Computed values

At the Stillinger-Weber (force field) level, ordered Cd$_{0.75}$Hg$_{0.25}$Te (space group P3m1) ((0001) in-plane biaxial strain of +1%) shows a volume of 34.3 Å³/atom.
According to DFT (LDA), Ru$_2$RhAl$_3$ (space group Pmmm) has a volume of 12.9 Å³/atom.
According to DFT (PBEsol), Pb$_2$CGe (space group P3m1) has a volume of 24.5 Å³/atom.
At the DFT (PBEsol) level, ordered Hg$_{0.5}$Zn$_{0.5}$Al$_3$ (space group P4/mmm) ((110) in-plane biaxial strain of -1.2%) shows a volume of 16.6 Å³/atom.